orthorhombic Hf₂NbSi₈Ti₄Zr (Pmm2, orthorhombic) was studied in DFT-PBE (remark: doubtful: the cell and its end members may not have kept one structure), where its energy of mixing from Zr3NbTi4Si8 and Hf3NbTi4Si8 in the Pmm2 structure equals 0.046 meV/atom.